formula & theory & remark & segregation energy from the energetically most favorable site in bulk ruthenium (negative if exothermic) [eV] \\
\hline
silver diffusion along the (10-11)[1-210] symmetric tilt grain boundary in hexagonal close-packed ruthenium & DFT-PBEsol & the same calculation in r2SCAN missed its lab check & -0.30 \\